Calculated properties

Q: What does optB86b-vdW give for ordered W0.25Mo0.75S1.25Se0.75 (space group Cm)?
A: The calculated max. energy gap near E_F is 0.731 eV and the calculated energy of the lowest unoccupied state relative to the highest occupied state is 0.731 eV.